Computed values

Q: What does PBEsol give for Hf2Ni2GaBi (No. 115)?
A: The theoretical minimum direct band gap is 0.261 eV.

Task: estimate the LDA result for Ge4Zn2O4Br3Cl (No. 1) (external pressure of 2 GPa).
Answer: theoretical minimum direct band gap 2.184 eV

Task: estimate the WC result for Sc6TeO12 (R-3) (at 12 GPa).
Answer: theoretical minimum direct band gap 4.105 eV

Q: What does r2SCAN give for C27H20OSe2 (P-1)?
A: The theoretical minimum direct band gap is 1.923 eV.

Q: What does TASK give for Y2ScAlN4 (Pmm2)?
A: The theoretical minimum direct band gap is 1.240 eV.

Task: estimate the HSE06+D3 result for HfTiSnS6 (No. 148) (uniaxially strained by +1.5% along [11-20]).
Answer: theoretical minimum direct band gap 1.538 eV, strain energy per atom 1.620 meV atom⁻¹ and longitudinal stress in uniaxial tension (+) or compression (−) 1.681 GPa

Task: estimate the HSE06 result for InGeP (No. 156).
Answer: theoretical minimum direct band gap 0.751 eV

Task: estimate the HLE17 result for hafnium zirconate (HfZrO4) (No. 129).
Answer: theoretical minimum direct band gap 3.846 eV

Q: What does HSEsol give for Sr2CaCoS6 (No. 14) (alternating spin-up and spin-down (001) planes)?
A: The theoretical minimum direct band gap is 0.397 eV and the maximum atom-resolved spin moment is 1.597 μ_B.

Task: estimate the HSE06+D3(BJ) result for C5H8F4N2O (No. 15).
Answer: theoretical minimum direct band gap 6.439 eV

Task: estimate the LDA result for Pb2AlNbO6 (Fm-3m) (-1.2% uniaxial strain along [110]).
Answer: theoretical minimum direct band gap 2.519 eV

Q: What does optB86b-vdW give for C7H5NS5 (No. 2)?
A: The theoretical minimum direct band gap is 1.163 eV.

Q: What does GW (G0W0@PBEsol) give for Co8P8Te5Se3 (No. 1) ((001)-plane biaxial strain: -3%, cell clamped out of plane)?
A: The theoretical minimum direct band gap is 0.910 eV.

Q: What does HSE06 give for Cs2TeO2F4 (No. 139) (external pressure of 3 GPa)?
A: The theoretical minimum direct band gap is 5.340 eV.

Q: What does GW (G0W0@r2SCAN) give for CaGe4O9 (C2) (-0.5% biaxial strain in the (010) plane)?
A: The theoretical minimum direct band gap is 5.825 eV.

Q: What does HSE06 give for MgCd3SeTe3 (No. 156) (-1.2% biaxial strain parallel to (0001))?
A: The theoretical minimum direct band gap is 1.419 eV, the median optical excitation energy is 5.599 eV, the strain energy per atom is 2.459 meV atom⁻¹ and the mean in-plane stress σ∥ (positive = tensile) is -0.896 GPa.

Q: What does HSE06 give for BeMgGe2P4 (No. 82)?
A: The theoretical minimum direct band gap is 2.031 eV.

Task: estimate the HSE06 result for NiAs-type baria (No. 194) (-2% biaxial strain parallel to (10-10)).
Answer: theoretical minimum direct band gap 3.802 eV, strain energy per atom 7.526 meV atom⁻¹ and mean in-plane stress σ∥ (positive = tensile) -2.878 GPa
Measurements on unstrained BaO (NaCl type, Fm-3m) find a smallest direct gap of 3.98 eV (single crystal, 2 K, direct gap at X point).

Task: estimate the HSE06+D3(BJ) result for CI3F3Ge (No. 12) (lattice parameters set to CI3F3Si values).
Answer: theoretical minimum direct band gap 2.769 eV

Q: What does HSE06 give for Li7TaO6 (No. 146) (+1% biaxial strain parallel to (10-10))?
A: The theoretical minimum direct band gap is 6.330 eV, the hole eff. mass (directional harmonic avg.) is 1.162 m0, the strain energy per atom is 1.003 meV atom⁻¹ and the mean in-plane stress σ∥ (positive = tensile) is 1.962 GPa.

Task: estimate the r2SCANh result for PdS2O5 (No. 15) (+2.4% biaxial strain parallel to (010)).
Answer: theoretical minimum direct band gap 2.068 eV

Task: estimate the PBEsol result for NaSrHfNbO6 (No. 216) (+1% biaxial strain parallel to (001)).
Answer: theoretical minimum direct band gap 2.429 eV

Task: estimate the HSE06 result for epsilon-Bi2O3 (Pccn) (-1% uniaxial strain along [100]).
Answer: theoretical minimum direct band gap 3.305 eV and median optical excitation energy 7.058 eV
As measured, unstrained Bi2O3 (β, tetragonal, P-421c) has a band gap of 2.58 eV.

Task: estimate the HSE06 result for tetrapotassium cadmium hexachloride (K4CdCl6) (No. 167) (+3% biaxial strain parallel to (0001)).
Answer: theoretical minimum direct band gap 5.506 eV, strain energy per atom 4.380 meV atom⁻¹ and mean in-plane stress σ∥ (positive = tensile) 0.861 GPa